Computed values

orthorhombic LiGaZrSn2Ta2O13 in No. 20, H_{i} defect
functional: derived from the study of a defect (r2SCAN, against HSE06's band edges), and from the study of self-trapping (r2SCAN, with the carrier's self-interaction removed)
reaction energy for replacement of a hole by a proton: -1.65 eV

rhombohedral Li2Ga2TiGeO8 in No. 146
functional: derived from the study of a defect (r2SCAN, against HSE06's band edges), and from the study of self-trapping (r2SCAN, with the carrier's self-interaction removed)
reaction energy for replacement of a hole by a proton: -1.54 eV